Simulation summary

[HSE06] O vacancy decorated with 2 H near the interface of amorphous SiO2 on amorphous InGaZnO4 (model no. 2), 0.5 Å into the amorphous SiO2 from interface 2 (remark: one site in one model; includes a wider rearrangement of the stack; the passivant doesn't stay bonded at the defect; binding against interstitial H probably comes from the glass's unlike sites, not an attraction; not checked against measurements): BE (positive if bound) vs. 2 separate interstitial H 5.0 Å into a-SiO2, EF at the a-InGaZnO4 gap centre = 0.91 eV